Computed values

(010) monoclinic ordered Ga0.75Al0.25As surface in Cm, film 5.9 angstroms in thickness
functional: MACE-MPA-0 (machine-learned potential)
surface energy: 0.53 J/m²

(11-20) rhombohedral Cd4HgSSe4 surface in R3m, film 4.3 angstroms in thickness
functional: DFT-PBEsol
surface energy: 0.26 J/m²

(001) orthorhombic Ru2Rh surface in Cmcm, film 10.7 angstroms in thickness
functional: DFT (r2SCAN)
remark: doubtful: it includes the strain energy of another functional's geometry
surface energy: 2.69 J/m²

(100) tetragonal MgIn3 surface in I4/mmm, film 11.5 angstroms in thickness
functional: PET-OMat-S (machine-learned potential)
surface energy: 0.41 J/m²

SiC2 in P-3m1, (11-20) surface, 7.3 Å film
functional: PET-MAD-S 1.6 (machine-learned potential)
surface energy: 1.88 J/m²

(001) monoclinic MnFe2Ni3 surface in P2/m, film 6.1 angstroms in thickness
functional: DFT (LDA)
remark: doubtful: it includes the strain energy of another functional's geometry
surface energy: 3.18 J/m²

(001) MnP-type nickel monosilicide surface in Pnma, film 8.3 angstroms in thickness
functional: DFT-PBEsol
surface energy: 2.11 J/m²

(110) CsCl-type nickel monoaluminide surface, film 18.2 angstroms in thickness
functional: PET-OMat-S (machine-learned potential)
surface energy: 1.57 J/m²

(110) tetragonal FeCu surface in P4/mmm, film 7.0 angstroms in thickness
functional: RPBE
remark: doubtful: it includes the strain energy of another functional's geometry
surface energy: 1.51 J/m²

(010) monoclinic BaSeS surface in Cc, film 4.9 angstroms in thickness
functional: DFT (r2SCAN)
remark: doubtful: it includes the strain energy of another functional's geometry
surface energy: 0.43 J/m²

(110) cubic Cs3CoF6 surface in Fm-3m, film 10.2 angstroms in thickness
functional: DFT-PBE
remark: not the ground state; doubtful: the run may have ended in a false, metastable or unconverged electronic or spin state
surface energy: 0.23 J/m²

(11-20) rhombohedral NaAgClBr surface in R3m, film 8.3 angstroms in thickness
functional: PET-OMat-S (machine-learned potential)
surface energy: 0.18 J/m²

(001) orthorhombic HfTa2Si6 surface in C222, film 19.9 angstroms in thickness
functional: PET-MAD-S 1.6 (machine-learned potential)
surface energy: 2.28 J/m²

Li2O in Fm-3m, (111) surface, 5.3 Å film
functional: DFT-PBEsol
remark: doubtful: it includes the strain energy of another functional's geometry
surface energy: 0.62 J/m²

(0001) alpha-quartz germania surface, film 7.5 angstroms in thickness
functional: DFT (LDA)
surface energy: 1.01 J/m²

Mn2ZnAl in P4/mmm, (110) surface, 7.7 Å film
functional: DFT-PBE
surface energy: 1.73 J/m²

HgLiTe in Pnma, (100) surface, 11.8 Å film
functional: DFT (r2SCAN)
remark: doubtful: it includes the strain energy of another functional's geometry
surface energy: 0.09 J/m²

(110) orthorhombic ordered Hf0.5Ti0.5Si2 surface in F222, film 8.5 angstroms in thickness
functional: DFT-PBE
surface energy: 2.09 J/m²

(100) orthorhombic ordered Ga0.2Al0.8Sb surface in Imm2, film 6.5 angstroms in thickness
functional: DFT-PBEsol
surface energy: 0.65 J/m²

(101) tetragonal bismuth oxyselenide surface in I4/mmm, film 11.2 angstroms in thickness
functional: SevenNet-0+D3(BJ) (machine-learned potential)
surface energy: 0.71 J/m²

(100) monoclinic Ga2Al2P3Cl3 surface in C2, film 10.2 angstroms in thickness
functional: DFT-PBEsol
surface energy: 0.49 J/m²

(010) orthorhombic ZrPtSi2 surface in Pmc2_1, film 13.8 angstroms in thickness
functional: revPBE
remark: doubtful: it includes the strain energy of another functional's geometry
surface energy: 2.30 J/m²

(001) ε-iron monosilicide surface, film 8.8 angstroms in thickness
functional: SevenNet-0 (machine-learned potential)
surface energy: 1.81 J/m²

Ta2GeTe in Imm2, (010) surface, 7.2 Å film
functional: PET-OMat-S (machine-learned potential)
surface energy: 1.47 J/m²